Simulation summary

Crystal  System  Method  Remark  Result
OH-terminated amorphous SiO<sub>2</sub> (4.1 OH nm⁻²)  dicarbonyl(methylcyclopentadienyl)(nitrosyl)molybdenum adsorbed on a full inhibitor layer of acetic acid (bound by AcOH + OH* → C2H3O2* + H2O; 3.4 per nm²), less one molecule per cell,, lateral cell area: 1.45 nm²  rev-vdW-DF2//r2SCAN+rVV10  not checked against measurements; one patch of a glass that a learned potential made; the slab has a lower form  molecular ΔE<sub>ads</sub> (negative for binding) -0.63 eV
W(110), with half a layer of O in threefold hollows (2×1)  reaction [C2H6N]* + HfCl4 → Cl* + [C2H6N]HfCl3* at a full inhibitor layer of (dimethylamino)trimethylsilane (bound by SiMe3(NMe2) → SiC3H9* + C2H6N*; 1.2 per nm²), 1.70 nm² cell  optB88-vdW//r2SCAN+rVV10  not checked against measurements; other bonds change too  adsorbed-product state energy with respect to the isolated reactants -1.80 eV; ΔE, separated reactants → separated products 0.31 eV
clean (100) surface of TiN  reaction [C2H5O]* + Ru(chd)(CO)3 → [C2H5O]Ru(chd)(CO)2* + CO (Ru(chd)(CO)3 = tricarbonyl(1,3-cyclohexadiene)ruthenium) at a full inhibitor layer of ethanol (bound by EtOH → C2H5O* + ½ H2; 6.7 per nm²), cell footprint 1.78 nm², gas pressure set to 10 Pa  transition-state theory on r2SCAN+rVV10  not checked against measurements; from a constrained structure, not a true saddle; its electronic state is in doubt; with estimated vibrations  log10(A / s⁻¹) for the reaction from the adsorbed state at 250 °C 12.3; base-10 logarithm of the unimolecular rate constant from the adsorbed state in s⁻¹ at 250 °C -40.6
OH-terminated amorphous HfO<sub>2</sub> (6.7 OH nm⁻²)  reaction O-H* + HfCp(NMe2)3 → O-Hf(C5H5)(NMe2)2* + HNMe2 (HfCp(NMe2)3 = (cyclopentadienyl)tris(dimethylamido)hafnium) at a full inhibitor layer of acetic acid (bound by AcOH + OH* → C2H3O2* + H2O; 6.7 per nm²), less one molecule per cell,, cell footprint 1.19 nm², gas pressure set to 10 Pa  transition-state theory on ωB97M-V//r2SCAN+rVV10  not checked against measurements; a surface atom is drawn up, over an unknown barrier; from a constrained structure, not a true saddle; one patch of a glass that a learned potential made; other bonds change too; the inhibitors move aside, over an unknown barrier; the top may be a constrained point on the way into the layer; with estimated vibrations  log10 of the reverse rate constant in s⁻¹ at 250 °C -5.8
bare Ru(0001)  reaction Ru(EtCp)2 → C14H17Ru* + H* (by C-H scission; Ru(EtCp)2 = bis(ethylcyclopentadienyl)ruthenium) at a full inhibitor layer of 1,3-diisopropylimidazol-2-ylidene (bound by IiPr → C9H15N2* + ½ H2; 1.9 per nm²), 1.57 nm² cell, gas at 10 Pa  transition-state theory on r2SCAN+rVV10  not checked against measurements; assumes that the H is carried off; with estimated vibrations  log10 of the net rate per site in s⁻¹ at 150 °C, ignoring competing reactions -5.4; log10 of the net rate per site in s⁻¹ at 250 °C, ignoring competing reactions -4.7; log10 of the net rate per site in s⁻¹ at 350 °C, ignoring competing reactions -4.1
clean (111) surface of copper  reaction HfCl4 → HfCl3* + Cl* at a full inhibitor layer of 1,3-diisopropylimidazol-2-ylidene (bound by IiPr → IiPr*; 1.3 per nm²), cell footprint 1.48 nm², gas pressure set to 10 Pa  transition-state theory on r2SCAN+rVV10  not checked against measurements; from a constrained structure, not a true saddle; the top may be a constrained point on the way into the layer; with estimated vibrations  Arrhenius activation energy referenced to the adsorbed state at 250 °C 0.31 eV; log10(A / s⁻¹) for the reaction from the adsorbed state at 250 °C 12.1; base-10 logarithm of the unimolecular rate constant from the adsorbed state in s⁻¹ at 250 °C 9.1; log10 of the reverse rate constant in s⁻¹ at 250 °C 2.9; base-10 logarithm of the per-site forward rate in s⁻¹ at 250 °C, assuming no reverse reaction 0.9